First-principles data

Crystal	Symmetry	System	Functional	Result
Sc6Se5(010) slab	No. 12	thickness t = 11.3 Å	DFT-r2SCAN	mean distance to the nearest neighbour 2.678 Å; distance between the film's outermost nuclei 9.724 Å; shortest distance between two atoms 2.637 Å
CaPdIn	P31m	Li substituting for Pd (next to 3 Ca and 6 In), 1 in 9	DFT-HSE06	substitution energy 1.5 eV